NbSi2 in P6222, niobium–silicon divacancy
functional: RPBE
remark: the same calculation in r2SCAN missed its lab check on diffusion in compounds
effective defect formation energy in the stoichiometric compound at 300 °C: 4.25 eV

Al in Fm-3m, (111)[11-2] shear superimposed on a constant hydrostatic tensile stress of 2 GPa, other stress components relaxed, stress and strain relative to the hydrostatic state
functional: r²SCAN
Al–Al distance for the most elongated Al–Al neighbor pair under 0% shear strain: 2.841 Å
Al–Al distance for the most elongated Al–Al neighbor pair under 1.4% shear strain: 2.860 Å
Al–Al distance for the most elongated Al–Al neighbor pair under 3.5% shear strain: 2.890 Å
Al–Al distance for the most elongated Al–Al neighbor pair under 7% shear strain: 2.944 Å
Al–Al distance for the most elongated Al–Al neighbor pair under 10.5% shear strain: 3.003 Å
Al–Al distance for the most elongated Al–Al neighbor pair under 14% shear strain: 3.065 Å

isolated neutral P–Cs atom pair, lowest electronic state found, head-on collision, vs. center-of-mass energy
functional: scalar-relativistic MP2
remark: not checked against measurements
classical turning point at 1000 eV: 0.578 Å

W in Im-3m, Cr substituting for W at the unstable stacking fault for 1/2[11-1] slip on (112)
functional: r²SCAN
chromium Bader net charge at the nearest site to the fault plane: 0.26 e
nearest-neighbour distance of Cr at the site closest to the fault plane: 2.571 Å
net atomic charge of Cr from Bader analysis, far from the fault: 0.39 e
distance between Cr and its closest neighboring atom, far from the fault: 2.712 Å
relaxation volume far from the fault: -3.7 Å³

methylated amorphous SiO2 (a model of SiOCH), with 2.8 Si-CH3 and 1.4 OH per nm², reaction O-H* + SiH(NMe2)3 → O-SiH(NMe2)2* + HNMe2 (SiH(NMe2)3 = tris(dimethylamino)silane), 1.45 nm² cell
functional: HSE06-D3(BJ)//r2SCAN+rVV10
remark: r2SCAN+rVV10 missed its lab check on barriers; a higher saddle may lie on the way; one patch of a glass that a learned potential made; the slab may have a lower form
activation energy from the adsorbed state: 0.53 eV
apparent barrier (transition state vs. separated reactants): -0.39 eV

the aqueous cleavage of the Si-N bond of Si(OH)3-N(SiH3)2 (a cluster model of silicon nitride) by H3PO4, 3 further explicit waters, etchant at 1 mol/L, associative path
functional: PBE0-D3(BJ)/SMD//B3LYP-D4
remark: this method missed its lab check
Gibbs energy change ΔG for forming the prereaction complex from the separated reactants at 25 °C: 22.2 kJ/mol
first transition-state free energy referenced to the reactants at infinite separation (silicon–oxygen bond formation, 25 °C): 73.6 kJ/mol
relative Gibbs energy of the intermediate adduct (25 °C, separated reactants taken as zero): 32.7 kJ/mol
G_rel(TS2) at 25 °C (Si–N bond rupture, isolated reactants = 0): 34.3 kJ/mol
Gibbs free energy of the product complex relative to the separated reactants at 25 °C: -7.8 kJ/mol

interstitial H in amorphous In-Ga oxide (In:Ga = 1:1), mean over samples
functional: r²SCAN
remark: a learned potential made the glass; the activation energy is too high, to judge by measurements
effective long-range hopping barrier with the deepest site as energy zero, charge +1: 1.46 eV

a-InGaZnO4 obtained at a quenching rate of 3 K ps⁻¹, O atom (bonded to 2 In, 1 Ga and 1 Zn at 1.91 to 2.20 Å), defect-free, melt-quenched sample 1
functional: LAK on r2SCAN geometries
remark: such values missed their lab check; a learned potential made the glass
¹⁷O quadrupolar coupling constant C_Q: 3.49 MHz

BN in F-43m, Si_N, defect charge +2, spin magnetic moment 3 μ_B
functional: r²SCAN
Si-B bond length (4 nearest B atoms): 1.88 Å
k_stretch(Si–B) for the 4 nearest B atoms: 16.6 eV/Å²

alpha-quartz GeO2 in P3121, F_O, most stable geometry for each charge state
functional: DD-r2SCAN
remark: not checked against measurements
minimum principal component of the elastic dipole tensor, charge state -1, Fermi level at the valence band maximum (positive for expansion): -4.1 eV
P_2 (principal elastic dipole components ordered P_1 ≤ P_2 ≤ P_3, positive = expansive), q = -1, E_F = E_VBM: -0.3 eV
largest principal value of the elastic dipole tensor in charge state -1 with the Fermi level at the VBM (positive for lattice expansion): 3.1 eV

reaction MoCp(CO)2(NO)* + O* → Mo(cyclo[CCHCHCHCH])(CO)2(NO)* + OH* on Mo(110)
functional: rev-vdW-DF2
remark: a much lower path may exist; further bonds break past the saddle
C-H separation at the saddle point for the dissociating bond: 1.42 Å
forming H-O bond distance at the TS: 1.19 Å
imaginary frequency of the transition state (magnitude, rigid slab): 1095 cm-1
net atomic Bader charges summed over the adsorbate in the transition state: -3.25 e
change in forward activation energy on including zero-point energy: -0.15 eV

La5Ni2Al3 in Cmcm, structure optimized with r2SCAN, axes chosen so that a > c > b
functional: LAK
ρ₀λ product along a (constant mean free path approximation): 29.9 ×10⁻¹⁶ Ω m²
ρλ along the b axis at constant λ: 34.7 ×10⁻¹⁶ Ω m²
(ρ₀λ)_c, constant mean free path: 23.7 ×10⁻¹⁶ Ω m²
resistivity scaling figure of merit ρλ (constant-λ approximation, from orientation-averaged σ): 28.7 ×10⁻¹⁶ Ω m²

beta-Si3N4 in P63/m, Hg_Si, net magnetization 1 μB (q = -1), 0 μB (q = -2)
functional: HSE
E(2−/−) - E_VBM: 1.54 eV
E_CBM - E(2−/−): 4.23 eV

Ru(0001)-(2×2) with 0.25 ML of O in hcp sites, N atom (bonded to 3 C) of intact adsorbed NEt3, coverage = 0.99/nm2
functional: PBEsol ΔSCF on r2SCAN+rVV10 geometries
remark: its lab check passed, but had no case like this
Fermi-referenced N 1s XPS binding energy calibrated to a single measured peak: 398.79 eV

hydroxylated wurtzite ZnO(0001), with 5.6 bridging OH per nm², after replacing 5.5 OH per nm² by Cl, 1.08 nm² cell
functional: r2SCAN+rVV10
remark: the polar slab has an unscreened field
mean atoms-in-molecules (AIM) charge by Bader partitioning for added Cl with Zn coordination number 2: -0.63 e
mean Cl-Zn bond length for added chlorine bonded to 2 Zn: 2.392 Å

a-In–Ga–Zn–O with cation ratio In:Ga:Zn = 10:1:1, In atom (with a share of the trapped electrons; neighbours O at 2.13, 2.13 and 2.14 Å; nearest metal Zn at 2.92 Å; 2.63 Å from the defect) at an O vacancy holding one H (charge -1; as H on metal; the missing O was bonded to 4 In; nearest metals In at 2.2 Å, In at 2.4 Å, In at 2.5 Å, In at 2.6 Å and In at 2.6 Å)
functional: LAK on r2SCAN geometries
remark: such values missed their lab check, which had only other elements; a learned potential made the glass; it may ionize in a larger cell; metals trap two of the electrons, and in HSE06 such forms are almost never as stable as charge +1
nuclear quadrupole interaction constant C_Q(¹¹⁵In): -174 MHz
electric-field-gradient (EFG) asymmetry η: 0.34

O vacancy in the interfacial region of orthorhombic Hf0.5Zr0.5O2(100) on amorphous Al2O3, at a depth of 0.0 Å in amorphous Al2O3 from interface 1, with 2 Al, 1 Hf and 1 Zr nearest neighbors
functional: HISS
remark: one site in one model; a lower structure may be missing; the same calculation in HSE06 missed its lab check
Hubbard U of the defect level, U_eff, with q = +1 as the middle charge state: 0.36 eV

conversion of adsorbed Mo(NH)F2 to adsorbed Mo(HF)NF on Mo/N-terminated β-Mo2N(001)
functional: optB88-vdW//rev-vdW-DF2
remark: the same calculation in rev-vdW-DF2 missed its lab check; no saddle, and the path may rise further; the top lies below the separated reactants or products
E_max(proposed path) − E(adsorbed reactant): 1.59 eV

gas-phase dissociative electron attachment e⁻ + Zr(OMe)3(SMe) → Zr(OMe)2(SMe) + OCH3⁻
functional: PBE0-D3(BJ)//ωB97X-D3(BJ)
remark: not checked against measurements
thermochemical reaction threshold ΔE(0 K): 3.34 eV

zinc blende SiGe in F-43m, Re_Si, ordered compound, not a random alloy, M_tot(q = +1) = 2 μB, M_tot(q = 0) = 1 μB
functional: HISS
remark: this method missed its lab check
E(0/+) - E_VBM: 0.22 eV
E_CBM - E(0/+): 1.13 eV

free-standing α-Ga2O3(01-12) slab (corundum, R-3c) with 8 cation layers, planes indexed using lattice constants 5.0, 5.0, 13.4 Å, after adsorption of 1 H2O on each face of the 27 Å² cell
functional: PBEsol on r2SCAN+rVV10 geometries
remark: not checked against measurements
energy relative to the bulk β (C2/m) phase and free H2O at 0 K: 142.7 meV per cation
energy of the crystal that it was cut from relative to the bulk β (C2/m) phase: 24.7 meV per cation

4H-SiC in P63mc, H_i-Al_Si associate, 4H polytype, charge 0, Cs symmetry, local vibrational mode: the 3rd highest of 4, mostly of atoms other than the defect's H and Al, in a phonon gap
functional: r²SCAN
remark: its lab check passed, but had no case like this
harmonic vibrational frequency: 721 cm-1

gaseous Zr(NEtMe), name: (ethylmethylamido)zirconium
functional: B2GP-PLYP-D3(BJ)//ωB97X-D3(BJ)
remark: not checked against measurements; spin-contaminated; an electronic state is unsure
VDE (anion): 0.44 eV

self-diffusion along the Σ9 (221)[1-10] symmetric tilt GB in fcc Cu
functional: r²SCAN
remark: this method missed its lab check
copper vacancy migration barrier in the [1-10] direction: 0.26 eV
copper vacancy migration barrier in the [11-4] direction: 0.26 eV
Cu SIA migration energy along [1-10]: 0.24 eV
Cu SIA migration energy along [11-4]: 0.40 eV

Σ37 (610)[001] symmetric tilt grain boundary in rock-salt MgO
functional: HSE
remark: not checked against measurements
separation energy: 0.92 J/m^2

a single Ir adatom on Ir(111) with Co in a quarter of its top layer
functional: r2SCAN+rVV10
remark: this method missed its lab check on metal adatoms; the program warned about an electronic state; the added element's arrangement is assumed
E_b of the adatom relative to the free atom (negative = bound): -5.755 eV

gas-phase reaction Cr(CO)5(py) → Cr(CO)5 + pyridine, py: pyridine
functional: PBE0-D3(BJ)
remark: this method missed its lab check
BDE_298: 138.3 kJ/mol
ΔS of reaction at T = 298 K and p = 1 bar: 174 J/(mol K)

one He atom on free-standing graphene with a divacancy
functional: transition-state theory on r2SCAN+rVV10
remark: not checked against measurements; rough, by a factor of ten or more; no tunnelling
log10(rate/s⁻¹) for single-pore barrier crossing from the gas (p = 1 bar, T = 25 °C): -45.4
log10 of the permeation rate prefactor (s⁻¹ per pore, from the gas phase at 1 bar, 25 °C): 5.3
log10(rate/s⁻¹) for single-pore barrier crossing from the gas (p = 1 bar, T = 400 °C): -16.4
log10 of the permeation rate prefactor (s⁻¹ per pore, from the gas phase at 1 bar, 400 °C): 6.1

the reaction B2* → 2 B* on Al-terminated γ-TiAl(110)
functional: RPBE//rev-vdW-DF2
remark: not checked against measurements
Δ_rE for separately adsorbed species: 0.97 eV

fluorinated rutile SnO2(110) (9.3 F/nm²), reaction Sn* + 4 F* + 4 HCl(g) → Sn vacancy + SnCl4(g) + 4 HF(g) at a top Sn atom (originally bonded to 5 O and 1 F), in-plane supercell area: 1.29 nm2
functional: RPBE//r2SCAN+rVV10
remark: r2SCAN+rVV10 missed its lab check on which materials etch; sensitive to the slab's thickness; the last uptake includes an O atom's return to its site
overall reaction energy per removed atom: 1.31 eV

SiH2N(C(CH3)(NCH3))(CH3)_ad → Me-amd_ad + SiH2_ad at the Si-terminated (011) surface of MnP-structured RhSi (b < a < c), Me-amd: N,N'-dimethylacetamidinate
functional: harmonic transition-state theory on RPBE//rev-vdW-DF2
base-10 logarithm of the forward reaction rate constant in s⁻¹ at 200 °C: 5.1
base-10 logarithm of the forward reaction rate constant in s⁻¹ at 300 °C: 6.4
base-10 logarithm of the forward reaction rate constant in s⁻¹ at 400 °C: 7.3
lg(k_rev/s⁻¹) at 300 °C, site-normalised, unit coverages: 6.9

ScPd in Pm-3m, r2SCAN structure
functional: r2SCAN with spin–orbit coupling + Boltzmann transport with a constant mean free path
remark: not checked against measurements
three-axis-averaged transverse orbital Δρ/ρ(0) at Bℓ = 100 T nm (ℓ the mean free path): 0.36 %
three-axis-averaged transverse orbital Δρ/ρ(0) at Bℓ = 1000 T nm (ℓ the mean free path): 14 %
longitudinal orbital magnetoresistance Δρ/ρ at Bℓ = 100 T nm, averaged over three axes: 0.22 %
longitudinal orbital magnetoresistance Δρ/ρ at Bℓ = 1000 T nm, averaged over three axes: 8.2 %